Simulation summary

With r2SCAN, we obtain for α-AgVO3 [C2/c] an electron mass 7° off the ab-plane normal of 1.6 m_e, an electron effective mass me* along the b direction of 3.4 m_e and an electron mass 7° off the a-axis of 4.7 m_e. Calculations on Na2NiCrF7 [Imma] with r²SCAN+U yield an electron effective mass me* along the b direction of 5.5 m_e, an a-axis electron effective mass of 7.7 m_e and a c-axis electron effective mass of 10 m_e. Calculations on NiTi4(PO4)6 [R-3] with r²SCAN+U yield an electron mass m* in the basal (ab) plane of 21 m_e and a c-axis electron effective mass of 28 m_e. Calculations on Sm3OsO7 [Cmcm] with r2SCAN yield a c-axis electron effective mass of 0.59 m_e, an a-axis electron effective mass of 5.3 m_e and an electron effective mass me* along the b direction of 10 m_e. With r²SCAN+rVV10, we obtain for Rb2PtBr3Cl [Amm2] an electron effective mass me* along the b direction of 0.50 m_e, a c-axis electron effective mass of 0.61 m_e and an a-axis electron effective mass of 6.3 m_e. Calculations on Ba4HfS6 [R-3c] with r²SCAN+rVV10 yield an electron mass m* in the basal (ab) plane of 11 m_e and a c-axis electron effective mass of 0.58 m_e. Calculations on C13H13FO4S [P-1] with r²SCAN+rVV10 yield an effective mass of electrons at an angle of 18° to [10−1] of 3.4 m_e, an electron effective mass along [101] of 5.2 m_e and an electron effective mass perpendicular to the ac plane of 34 m_e. Calculations on C13H20Br2O5 [P1] with r²SCAN+rVV10 yield an effective mass of electrons at an angle of 10° to [01−1] of 2.8 m_e, a CB effective mass me* at 20° from the a* direction of 6.2 m_e and an effective mass of electrons at an angle of 3° to [111] of 32 m_e. With r²SCAN+U, we obtain for CaBiFeO5 [P21/c] an electron effective mass me* along the b direction of 0.51 m_e, an effective mass of electrons at an angle of 7° to [10−1] of 0.82 m_e and a CB effective mass me* at 22° from the a* direction of 1.0 m_e. With r²SCAN+rVV10, we obtain for Cs5AuI4 [I4/m] an electron mass m* in the basal (ab) plane of 12 m_e and a c-axis electron effective mass of 0.42 m_e. Calculations on Ca2ScNbO6 [C2/m] with r2SCAN yield an electron effective mass me* along the b direction of 0.53 m_e, a c-axis electron effective mass of 0.78 m_e and an effective mass of electrons normal to the (100) plane of 5.8 m_e. With r2SCAN, we obtain for Li2PtTeO6 [Pnn2] a c-axis electron effective mass of 0.97 m_e, an a-axis electron effective mass of 5.0 m_e and an electron effective mass me* along the b direction of 11 m_e. With r²SCAN+rVV10, we obtain for KCdPS4 [P21/m] an electron effective mass me* along the b direction of 0.43 m_e, an effective mass of electrons at an angle of 14° to [10−1] of 1.1 m_e and an effective mass of electrons at an angle of 3° to [101] of 3.8 m_e. With r²SCAN+U+rVV10, we obtain for Ti2IBr2Cl [Pmn21] an electron effective mass me* along the b direction of 3.1 m_e and an a-axis electron effective mass of 4.5 m_e. With r²SCAN+rVV10, we obtain for Cs2La4Cu4S9 [C2/m] an electron effective mass me* along the b direction of 0.42 m_e and an a-axis electron effective mass of 1.1 m_e. Calculations on In3AlN4 [Cm] with r2SCAN yield an electron effective mass me* along the b direction of 0.11 m_e, a CB effective mass me* at 4° from the a* direction of 0.11 m_e and an electron effective mass me* at 4° from c of 0.13 m_e. With r²SCAN+rVV10, we obtain for NaLiPb2Cl6 [R3] an electron mass m* in the basal (ab) plane of 1.9 m_e and a c-axis electron effective mass of 1.9 m_e. Calculations on C13H13ClO5 [C2] with r²SCAN+rVV10 yield a c-axis electron effective mass of 13 m_e. With r²SCAN+U, we obtain for Li4CoMnO6 [C2] an effective mass of electrons at an angle of 2° to [101] of 8.5 m_e and an electron effective mass me* along the b direction of 27 m_e. Calculations on C16H18Cs2N4O12V2 [P-1] with r²SCAN+rVV10 yield an effective mass of electrons at an angle of 10° to [110] of 0.35 m_e and an effective mass of electrons at an angle of 3° to [1−10] of 2.1 m_e. Calculations on Ba6Lu2Mo3O18 [R-3m] with r2SCAN yield an electron mass m* in the basal (ab) plane of 1.4 m_e. With r²SCAN+rVV10, we obtain for C19H18N2O [Cc] a c-axis electron effective mass of 6.4 m_e. With r²SCAN+rVV10, we obtain for MgIn2Se4 [P-42m] an electron mass m* in the basal (ab) plane of 0.17 m_e and a c-axis electron effective mass of 0.20 m_e. Calculations on Tutton salt Tl2Mn(SeO4)2·6H2O with r²SCAN+U yield an effective mass of electrons at an angle of 2° to [101] of 0.91 m_e, an effective mass of electrons at an angle of 21° to [10−1] of 0.99 m_e and an electron effective mass me* along the b direction of 2.6 m_e.